DFT results

Calculations on monoclinic BiCuGe2S6 (space group No. 15) with r2SCAN meta-GGA yield an EFG Vzz (Bi) of -4.94 ×10²¹ V/m², an EFG asymmetry parameter η at the Bi site of 0.89, an absolute value of eQV_zz/h at the bismuth nucleus of 50.4 MHz, a frequency of the uppermost Bi NQR line of 7.85 MHz, an EFG Vzz (Cu) of -5.21 ×10²¹ V/m² and an EFG asymmetry parameter η at the Cu site of 0.15. Calculations on tetragonal WFe4Al3 (space group No. 123) with r2SCAN meta-GGA yield an EFG Vzz (W) of 9.37 ×10²¹ V/m² and an EFG asymmetry parameter η at the W site of 0.00. With r²SCAN+rVV10, we obtain for triclinic C3H8N10O (space group No. 2) an EFG Vzz (O) of 13.2 ×10²¹ V/m², an EFG asymmetry parameter η at the O site of 0.67, an absolute value of eQV_zz/h at the oxygen nucleus of 8.15 MHz and a frequency of the uppermost O NQR line of 2.28 MHz. With r2SCAN meta-GGA, we obtain for hexagonal ZrCuIn (space group No. 189) an EFG Vzz (Zr) of -7.72 ×10²¹ V/m², an EFG asymmetry parameter η at the Zr site of 0.51, an absolute value of eQV_zz/h at the zirconium nucleus of 32.8 MHz, a frequency of the uppermost Zr NQR line of 9.42 MHz, an EFG Vzz (In) of 5.61 ×10²¹ V/m² and an EFG asymmetry parameter η at the In site of 0.91. Calculations on triclinic Pb2CoTeO6 (space group No. 2) with r²SCAN+U yield an EFG Vzz (Pb) of 6.49 ×10²¹ V/m², an EFG asymmetry parameter η at the Pb site of 0.68, an EFG Vzz (Co) of 8.25 ×10²¹ V/m², an EFG asymmetry parameter η at the Co site of 0.13, an absolute value of eQV_zz/h at the cobalt nucleus of 83.8 MHz and a frequency of the uppermost Co NQR line of 17.9 MHz. Calculations on orthorhombic YMgInSn (space group No. 47) with r2SCAN meta-GGA yield an EFG Vzz (Y) of -1.13 ×10²¹ V/m², an EFG asymmetry parameter η at the Y site of 0.18, an EFG Vzz (Mg) of 0.71 ×10²¹ V/m², an EFG asymmetry parameter η at the Mg site of 0.54, an absolute value of eQV_zz/h at the magnesium nucleus of 3.40 MHz and a frequency of the uppermost Mg NQR line of 0.970 MHz. With r²SCAN+U, we obtain for Mg14MnCrO16 (space group Pmmm) an EFG Vzz (Mn) of -2.53 ×10²¹ V/m², an EFG asymmetry parameter η at the Mn site of 0.12, an absolute value of eQV_zz/h at the manganese nucleus of 20.2 MHz, a frequency of the uppermost Mn NQR line of 6.03 MHz, an EFG Vzz (Cr) of -7.57 ×10²¹ V/m² and an EFG asymmetry parameter η at the Cr site of 0.90. Calculations on rhombohedral SrZnAsBr (space group No. 166) with r²SCAN+rVV10 yield an EFG Vzz (Sr) of -0.33 ×10²¹ V/m², an EFG asymmetry parameter η at the Sr site of 0.00, an absolute value of eQV_zz/h at the strontium nucleus of 2.42 MHz, a frequency of the uppermost Sr NQR line of 0.403 MHz, an EFG Vzz (Zn) of -0.133 ×10²¹ V/m² and an EFG asymmetry parameter η at the Zn site of 0.00. With r²SCAN+rVV10, we obtain for triclinic C10H8N2S (space group No. 2) an EFG Vzz (S) of -22.7 ×10²¹ V/m², an EFG asymmetry parameter η at the S site of 0.82, an absolute value of eQV_zz/h at the sulfur nucleus of 38.0 MHz and a frequency of the uppermost S NQR line of 21.0 MHz. With r2SCAN meta-GGA, we obtain for ZrFeC (space group P-62m) an EFG Vzz (Zr) of -1.09 ×10²¹ V/m², an EFG asymmetry parameter η at the Zr site of 0.77, an absolute value of eQV_zz/h at the zirconium nucleus of 4.64 MHz, a frequency of the uppermost Zr NQR line of 1.28 MHz, an EFG Vzz (Fe) of -2.76 ×10²¹ V/m² and an EFG asymmetry parameter η at the Fe site of 0.06. Calculations on triclinic YPSe2S2 (space group No. 2) with r²SCAN+rVV10 yield an EFG Vzz (Y) of -4.42 ×10²¹ V/m², an EFG asymmetry parameter η at the Y site of 0.74, an EFG Vzz (P) of -1.85 ×10²¹ V/m² and an EFG asymmetry parameter η at the P site of 0.23. With r2SCAN meta-GGA, we obtain for orthorhombic FeRu3 (space group No. 25) an EFG Vzz (Fe) of 3.04 ×10²¹ V/m² and an EFG asymmetry parameter η at the Fe site of 0.28.